Crystal; Symmetry; Case; Method; Remark; Result; expt.
HfTe4; P21/m; -; r2SCAN+rVV10; with spin-orbit coupling; signed distance to the hull of all other phases (positive above) 31 meV per atom; -
HgGa4As4Se; R3m; -; r2SCAN+rVV10; -; calculated band gap 0.53 eV; -
YNb2O6; C2/m; -; r2SCAN; -; "ρ 5.03 g cm⁻³; signed distance to the hull of all other phases (positive above) 98 meV per atom; energy of cohesion 6.92 eV per atom; Fermi-level density of states 0.17 per eV per atom"; -
stibiocolumbite (NbSbO4); -; -; HSE06; -; calculated Eg (direct) 3.82 eV; band gap 3.12 eV (powder)
HfNiBi; F-43m; -; r2SCAN+rVV10; -; mean formation energy of a set of vacancies -0.99 eV; -
CaMgS2; R-3m; -; DD-r2SCANH; -; energy by which the lowest direct gap exceeds the band gap with the DD-r2SCANH functional 1.07 eV; -
Sr6In2O; Fm-3m; (311) surface; r2SCAN; -; workfunction 2.68 eV; -
CeTh3O8; R-3m; (10-14)-oriented surface; r2SCAN; -; surface formation energy 0.93 J/m^2; -
HfCd; P4/nmm; -; r2SCAN; -; "ρ 11.34 g cm⁻³; signed distance to the hull of all other phases (positive above) -13 meV per atom; energy of cohesion 3.81 eV per atom; Fermi-level density of states 0.50 per eV per atom"; -
Ca7Ag16BSe16; Cm; -; HSEsol; -; volume per atom 22.4 A^3/atom; -
CdSb4Te7; P-3m1; (0001) surface; r2SCAN+rVV10; -; surface formation energy 0.17 J/m^2; -
Zn3BeSe4; I-42m; -; r2SCAN, without spin-orbit coupling, at 300 K; -; "electron density-of-states effective mass 0.16 m_0; density of states effective mass of holes mdh 1.51 m_0"; -
Pb7PdGa16Te16Se16; P1; -; HSEsol; -; "ρ 6.17 g cm⁻³; signed distance to the hull of all other phases (positive above) 59 meV per atom"; -
InSiS3; P-31m; -; r2SCAN+rVV10, at 300 K with vibrations; -; equilibrium volume at room temperature (r2SCAN + phonons) 22.12 A^3/atom; -
ScHfBi; I4/mmm; ISPIN = 1; r2SCAN+rVV10; -; "ρ 10.17 g cm⁻³; energy of cohesion 4.97 eV per atom; Fermi-level density of states 0.91 per eV per atom"; -
Ni3Pd4; C2/m; (31-1) surface; r2SCAN; -; surface formation energy 1.55 J/m^2; -
Cr2Rh3; Cmcm; (100) surface; r2SCAN+rVV10; -; surface formation energy 2.77 J/m^2; -
Mn2Al5; P63/mmc; (0001)-oriented surface; r2SCAN; -; surface formation energy 1.62 J/m^2; -
MgPd6Sn; P4/mmm; (100)-oriented surface; r2SCAN; -; surface formation energy 1.44 J/m^2; -
Sc5GeTe4; I4/m; -; r2SCAN; -; "ρ 5.42 g cm⁻³; signed distance to the hull of all other phases (positive above) 27 meV per atom; energy of cohesion 4.57 eV per atom; Fermi-level density of states 0.64 per eV per atom"; -
Pd5Te2; C2/m; -; r2SCAN+rVV10; -; "ρ 10.85 g cm⁻³; signed distance to the hull of all other phases (positive above) 25 meV per atom; energy of cohesion 4.18 eV per atom; Fermi-level density of states 0.51 per eV per atom"; -
BiCu3Te3; R-3; -; a search for surface states (r2SCAN+rVV10); a narrow gap among heavy atoms, without spin-orbit coupling; "calculated band gap narrowing due to unoccupied surface states 0.00 eV; calculated in-gap extent of occupied surface states above the bulk VBM 0.13 eV; calculated total in-gap energy width of surface states 0.13 eV"; -
La3NI3; P21/m; -; r2SCAN+rVV10; -; "crystal elongation from the Wulff construction 1.73; flatness of the equilibrium crystal shape 1.553; Wulff area fraction of the main facet family 48 %; mean surface energy of the equilibrium morphology 0.32 J/m^2; energy of formation of a 5 nm nanocrystal -1.490 eV per atom; sphericity Ψ of the equilibrium particle shape 0.79"; -
Sc3As2; Pnma; -; r2SCAN, for its lowest face; -; "surface energy 0.99 J/m^2; electron work function 3.50 eV"; -